Simulation summary

Calculations on rhombohedral TaSe7F48 (R-3) with HSE06+D3 yield a formation energy per atom of -1.80 eV atom⁻¹.
With r²SCAN, we obtain for orthorhombic SnScH (Cmcm) a formation energy per atom of -0.45 eV atom⁻¹.
With r²SCAN, we obtain for orthorhombic PdK2S2 (Immm) a formation energy per atom of -1.08 eV atom⁻¹.
Calculations on triclinic In6HgTe4 (P-1) with r2SCAN+rVV10 yield a formation energy per atom of -0.23 eV atom⁻¹.
Calculations on tetragonal Ga2BeSiN4 (I-4) with r²SCAN yield a formation energy per atom of -1.00 eV atom⁻¹.
Calculations on triclinic VGaO3 (P-1) with r2SCAN+U yield a formation energy per atom of -2.35 eV atom⁻¹.
With B3LYP, we obtain for tetragonal Y4BiIn3As8O32 (I-42m) a formation energy per atom of -1.97 eV atom⁻¹.
With r2SCAN+rVV10, we obtain for hexagonal GaY4N3 (P63/mmc) a formation energy per atom of -1.64 eV atom⁻¹.